At the rev-vdW-DF2 level, the reaction CH3C(C)C(C)CH2* → CH2C(C)C(C)CH2* + H* on Ru(0001) precovered with 3.9 O per nm² (1.02 nm² cell) (remark: the layer rearranges into a higher form than its reference, and a lower one may exist) shows a d(C–H) at the transition state for the bond being cleaved of 1.48 Å, a modulus of the imaginary harmonic frequency of the transition structure on a rigid slab of 814 cm-1, a net Bader charge of the adsorbate at the transition state of -0.96 e and a ZPVE correction to the forward barrier height of -0.15 eV.
According to rev-vdW-DF2, the reaction Mo(PhEt)2* → Mo(cyclo[C(CHCH3)CHCHCHCHCH])(PhEt)* + H* on Mo(110) precovered with 9.1 O per nm² (1.75 nm² cell, PhEt: ethylbenzene) has a d(C–H) at the transition state for the bond being cleaved of 1.52 Å, a modulus of the imaginary harmonic frequency of the transition structure on a rigid slab of 847 cm-1, a net Bader charge of the adsorbate at the transition state of -0.36 e and a ZPVE correction to the forward barrier height of -0.27 eV.